Q: What does r2SCAN+rVV10 give for a freestanding (101̄0)-oriented film of wurtzite GaN (P63mc, 6 cation layers thick) (2×1 cell, bare, 1 Y_Ga per 33 Å² cell, dopants in the outermost cation layer) (remark: not checked against measurements)?
A: The mean effective coordination number of Y is 3.0, the mean bond length of Y is 2.186 Å, the mean Bader charge of Y is 2.00 e and the mean change in the bond vectors far from the dopants is 0.00 Å.